Computed values

Compound & Symmetry & System & Theory & Remark & Formation energy [eV per atom] \\
\hline
2H-CuInO₂ & - & - & DFT-LDA & - & -1.29 \\
Zn4TeSSe2 & P3m1 & 2 + 2 superlattice & PBE+D3 & - & -0.67 \\
MgSn2I6 & P-31m & - & DFT-LDA & - & -0.95 \\
Sc₄AlGaN₆ & Pmmm, orthorhombic & superlattice period 1 + 1 & DFT (PBEsol) & doubtful: it includes the strain energy of another functional's geometry & -1.56 \\
Pb₂CGe & P6₃mc, hexagonal & - & TPSS & doubtful: it includes the strain energy of another functional's geometry & 1.02 \\
Zn₃SSe₂ & I4̄m2, tetragonal & - & PET-OMat-S (machine-learned potential) & - & -0.74 \\
LiAg₃ & P6₃/mmc, hexagonal & - & RPBE & doubtful: it includes the strain energy of another functional's geometry & -0.10 \\
ZrSnSe₄ & C2/m, monoclinic & - & r2SCAN+rVV10 & doubtful: it includes the strain energy of another functional's geometry & -0.95 \\
C15 HfZn₂ & Fd3̄m, cubic & - & DFT (PBE) & - & -0.20 \\
Ta₂W₂CN & P2/m, monoclinic & - & SCAN & doubtful: it includes the strain energy of another functional's geometry & -0.35 \\
BiSbSe₃ & - & nanosheet & MS2 & doubtful: it includes the strain energy of another functional's geometry & -0.28 \\
ordered SnS₀.₅Se₀.₅ & P4/mmm, tetragonal & - & SevenNet-l3i5 (machine-learned potential) & - & -0.41 \\
Mn₂RhCo & Fm3̄m, cubic & - & RPBE & doubtful: it includes the strain energy of another functional's geometry & -0.10 \\
MnFeCo₂Pd₂Ni₂ & Pmmm, orthorhombic & superlattice period 1 + 1 & DFT (PBE) & doubtful: it includes the strain energy of another functional's geometry & -0.01 \\
PtPdSi2 & Pmc21 & - & DFT (PBEsol) & doubtful: it includes the strain energy of another functional's geometry & -0.67 \\
LaGe2 & P6/mmm & - & DFT-LDA & - & -0.70 \\
CdZnS2 & P3m1 & - & MACE-MPA-0 (machine-learned potential) & - & -0.70 \\
NiZnSb & F-43m & - & DFT-LDA & doubtful: it includes the strain energy of another functional's geometry & -0.18 \\
Cs2TlInCl6 & R3m & 2 + 2 superlattice & DFT (PBE) & - & -1.48 \\
BaSrCa2N2Cl2 & R3m & 2 + 2 superlattice & PBE+D3(BJ) & doubtful: it includes the strain energy of another functional's geometry & -1.81 \\
Y3AlC & Pm-3m & - & r2SCAN meta-GGA & - & -0.58 \\
ordered ZnSe₀.₅S₀.₅ & P4̄m2, tetragonal & - & DFT (PBE) & - & -0.75 \\
PtPdTe4 & P2/m & - & PBE+D3(BJ) & - & -0.37 \\
ZrNbSi2 & Immm & - & PET-MAD-S 1.6 (machine-learned potential) & - & -0.42 \\
MoSeTe & - & sheet & PBE+D3(BJ) & - & -0.34 \\
ordered In₀.₅Ga₀.₅Se & - & nanosheet & PBE+D3 & - & -0.49 \\
MgGeAsP & I2₁2₁2₁, orthorhombic & superlattice period 1 + 1 & DFT (PBEsol) & - & -0.26 \\
ScInB₂O₆ & R3̄, rhombohedral & superlattice period 1 + 1 & MACE-MPA-0 (machine-learned potential) & - & -2.70 \\
ScAu₃ & P6₃/mmc, hexagonal & - & rev-vdW-DF2 & doubtful: it includes the strain energy of another functional's geometry & -0.62 \\
Ga₃P₂As & P4̄m2, tetragonal & - & DFT (PBEsol) & - & -0.37 \\
Nb2GaC MAX phase & P63/mmc & - & PET-OMat-S (machine-learned potential) & - & -0.55 \\
MgPtTlSi & P63mc & - & DFT (PBE) & - & -0.32 \\